Task: estimate the HSE12s result for Rh2Sn3 (11-20) (P6_3/mmc, No. 194) (film 8.3 angstroms in thickness).
Answer: electron work function 4.51 eV